At the DFT (PBEsol) level, Ag<sub>2</sub>Cu<sub>3</sub> (space group C2/m) shows a density of states within about 0.2 eV of the Fermi level of 0.287 states/eV per atom, a shear modulus (Hill average) of 33.07 GPa, a Young's modulus (Hill average) of 92.13 GPa, a Drude plasma energy (mean over directions) of 8.809 eV, a resistivity times mean free path, ρλ (mean over directions) of 7.554 10⁻¹⁶ Ω m² and a Poisson's ratio (Hill average) of 0.393.
At the r2SCAN meta-GGA level, LiHfRhSn (space group F-43m) shows a volume of 16.4 Å³ per atom.
According to rVV10, N<sub>4</sub>S<sub>5</sub> (space group P2<sub>1</sub>) has a volume of 19.4 Å³ per atom.
According to vdW-DF-cx, Cu<sub>2</sub>In<sub>2</sub>STe<sub>3</sub> (space group C2) (remark: doubtful: it includes the strain energy of another functional's geometry) has an energy of formation of -0.26 eV per atom.
At the GFN1-xTB (tight binding) level, C3GeSi6 (space group R3m) shows a lowest optical phonon at the zone centre (negative if imaginary) of 74.84 cm⁻¹.
At the DFT-LDA level, CsSbS<sub>2</sub> (space group R3m) shows a mean electron mass of 0.21 electron masses.
At the r2SCAN meta-GGA level, Cs<sub>2</sub>Na<sub>2</sub>MgZnO<sub>4</sub> (space group C2) shows a mean distance from Zn to its 4 nearest neighbours of 2.024 Å and a mean distance from Mg to its 4 nearest neighbours of 2.001 Å.
According to DFT (PBEsol), Ba<sub>4</sub>Tl<sub>3</sub>InBi<sub>3</sub>As (space group Cm) has an energy of formation of -0.63 eV per atom.